When the (100) surface of Ag2SbS3 in Imm2 (9.2 Å film) is calculated with DFT-HSE06 (remark: doubtful: it includes the strain energy of another functional's geometry), the surface energy γ is 0.10 J m⁻². We ran PBEsol+SOC on C14 Be₂Re and found that its average DOS within approximately ±0.4 eV of the Fermi level is 0.309 states/eV per atom. We ran DFT-r2SCAN on YMnFeGe₂ in I4̄m2, tetragonal and found that its average DOS within approximately ±0.2 eV of the Fermi level is 0.550 states/eV per atom, its degree of spin polarisation around EF is -32.87 % and its max. atomic spin moment ms is 3.516 μB. When a (100) film of SrInN (about 10 Å thick (on the ordered crystal's own axes)) is calculated with DFT-HSE06, the average DOS within approximately ±0.2 eV of the Fermi level is 0.180 states/eV per atom.